Within HSE06, O vacancy with added H near the amorphous SiO₂/amorphous InGaZnO₄ interface (distance from interface 1 into the amorphous InGaZnO₄: 6.4 Å) (remark: one site in one model; shallow levels aren't counted; the passivant doesn't stay bonded at the defect; includes a wider rearrangement of the stack) is found to have a q for E_VBM ≤ EF ≤ E_CBM in a-InGaZnO₄ of 3 e.

O vacancy with added H near the amorphous Al₂O₃/amorphous InGaZnO₄ interface (distance from interface 2 into the amorphous Al₂O₃: 2.0 Å) was studied in HSE06 (remark: one site in one model; shallow levels aren't counted; the passivant doesn't stay bonded at the defect; a nearby site is lower; a lower state of another sort isn't counted; includes a wider rearrangement of the stack), where its q for E_VBM ≤ EF ≤ E_CBM in a-InGaZnO₄ equals 3 e.

Within HSE06, an O vacancy with added 2 H near the interface of amorphous HfO2 on amorphous InGaZnO4 (2.4 Å into the amorphous InGaZnO4 from interface 1) (remark: one site in one model; shallow levels aren't counted; the passivant doesn't stay bonded at the defect; includes a wider rearrangement of the stack) is found to have a q for E_VBM ≤ EF ≤ E_CBM in a-InGaZnO₄ of 4 e.